Calculated properties

transition-state theory on r2SCAN+rVV10 gives H2 adsorbed on amorphous SiO2 with 4.1 OH per nm², carrying the product of O-H* + Ru(EtCp)(dmpd) → O-Ru(EtCp)* + Hdmpd (1.45 nm² cell, gas at 10 Pa) (remark: not checked against measurements; one patch of a glass that a learned potential made; the precursor's own reaction is doubtful; the slab has a lower form) a log10 θeq of the intact molecule at 250 °C, neglecting reactions of -6.9.
transition-state theory on rev-vdW-DF2//r2SCAN+rVV10 gives HfCl4 adsorbed on a full inhibitor layer of butanoic acid (bound by nPrCOOH → C4H7O* + O* + ½ H2; 4.0 per nm²) on clean (110) surface of tungsten (1.48 nm² cell, gas at 10 Pa) (remark: not checked against measurements; with estimated vibrations) a log10 θeq of the intact molecule at 250 °C, neglecting reactions of -6.0.
transition-state theory on r2SCAN+rVV10 predicts that tricarbonyl(cycloheptatriene)molybdenum adsorbed on a full inhibitor layer of butylphosphonic acid (bound by BuPO3H2 → PC4H10O3* + ½ H2; 5.6 per nm²) on bare (100) face of TiN (1.78 nm² cell, gas at 10 Pa) (remark: not checked against measurements; with estimated vibrations) has a log10 θeq of the intact molecule at 250 °C, neglecting reactions of -10.7.
transition-state theory on HSE06-D3(BJ)//r2SCAN+rVV10 gives H2 adsorbed on a full inhibitor layer of acetic acid (bound by AcOH + OH* → C2H3O2* + H2O; 6.7 per nm²) on amorphous HfO2 with 6.7 OH per nm² (1.19 nm² cell, gas at 10 Pa) (remark: r2SCAN+rVV10 missed its lab check on layers' densities and losses; one patch of a glass that a learned potential made) a log10 θeq of the intact molecule at 250 °C, neglecting reactions of -7.2.
transition-state theory on rev-vdW-DF2//r2SCAN+rVV10 gives trichloro(cyclopentadienyl)hafnium adsorbed on β-Si3N4(0001) with 6.0 OH and 6.0 NH per nm² (1.50 nm² cell, gas at 10 Pa) (remark: not checked against measurements; includes a surface proton's move; the slab has a lower form) a log10 θeq of the intact molecule at 250 °C, neglecting reactions of -6.2.
transition-state theory on optB88-vdW//r2SCAN+rVV10 predicts that acetic acid adsorbed on hydroxylated m-ZrO2(-111) slab carrying 4.5 bridging OH per nm² (1.33 nm² cell, gas at 10 Pa) (remark: not checked against measurements; includes a rearrangement of the surface) has a log10 θeq of the intact molecule at 250 °C, neglecting reactions of 0.0.
transition-state theory on rev-vdW-DF2//r2SCAN+rVV10 predicts that Mo(CO)6 adsorbed on a full inhibitor layer of 1-hexyne (bound by BuCCH → C6H9* + ½ H2; 5.9 per nm²), less one molecule per cell, on bare Mo(110) (1.54 nm² cell, gas at 10 Pa) (remark: not checked against measurements; with estimated vibrations) has a log10 θeq of the intact molecule at 250 °C, neglecting reactions of -10.0.
transition-state theory on rev-vdW-DF2//r2SCAN+rVV10 gives MoCl5 adsorbed on a full inhibitor layer of acetylacetone (enol) (bound by Hacac → C5H7O2* + ½ H2; 2.7 per nm²), less one molecule per cell, on clean (111) surface of copper (1.48 nm² cell, gas at 10 Pa) (remark: not checked against measurements; with estimated vibrations) a log10 θeq of the intact molecule at 400 °C, neglecting reactions of 0.0.
transition-state theory on optB88-vdW//r2SCAN+rVV10 gives MoOCl4 adsorbed on a full inhibitor layer of bis(dimethylamino)dimethylsilane (bound by SiMe2(NMe2)2 + H* → SiC4H12N* + C2H7N; 1.8 per nm²), less one molecule per cell, on a-Al2O3 (7.2 OH/nm²) (1.11 nm² cell, gas at 10 Pa) (remark: not checked against measurements; one patch of a glass that a learned potential made; the slab has a lower form; with estimated vibrations) a log10 θeq of the intact molecule at 400 °C, neglecting reactions of -6.0.
transition-state theory on optB88-vdW//r2SCAN+rVV10 gives MoOCl4 adsorbed on clean (111) surface of platinum (1.07 nm² cell, gas at 10 Pa) (remark: not checked against measurements; its electronic state is in doubt) a log10 θeq of the intact molecule at 250 °C, neglecting reactions of 0.0.
transition-state theory on r2SCAN+rVV10 gives H2 adsorbed on NiSi(010) without adsorbates, in the Pnma convention that takes b as the shortest axis (1.13 nm² cell, gas at 10 Pa) (remark: not checked against measurements; the slab has a lower form) a log10 θeq of the intact molecule at 250 °C, neglecting reactions of -7.4.
transition-state theory on rev-vdW-DF2//r2SCAN+rVV10 gives dicobalt hexacarbonyl tert-butylacetylene adsorbed on clean (0001) surface of ruthenium (1.01 nm² cell, gas at 10 Pa) (remark: this method missed its lab check on desorption; the adsorbed molecule has a nearly broken bond) a log10 θeq of the intact molecule at 250 °C, neglecting reactions of 0.0.